Computed values

When BaCl5Gd (space group C2/c) is calculated with r2SCAN (remark: the magnetic order is undecided), the site magnetic moment (max.) is 6.97 μB, the magnetization is 0.45 T and the energetic preference for ferromagnetism over the lowest-lying alternative ordering is 0.0 meV per magnetic atom.

We ran r²SCAN+rVV10 on La4Mg (space group I4/mmm) and found that its site magnetic moment (max.) is 0.24 μB, its magnetization is 0.04 T, its modulus of the electron spin polarization P(E_F) is 9 % and its energetic preference for ferromagnetism over the lowest-lying alternative ordering is 27 meV per magnetic atom.

We ran r²SCAN+rVV10 on Ba3O6Ru (space group P21/c) and found that its site magnetic moment (max.) is 1.04 μB, its magnetization is 0.00 T and its energetic preference for ferromagnetism over the lowest-lying alternative ordering is -1 meV per magnetic atom.

When FeIrO6Sr2 (space group P-1) is calculated with r2SCAN, the site magnetic moment (max.) is 3.81 μB, the magnetization is 0.67 T, the modulus of the electron spin polarization P(E_F) is 100 % and the energetic preference for ferromagnetism over the lowest-lying alternative ordering is 54 meV per magnetic atom.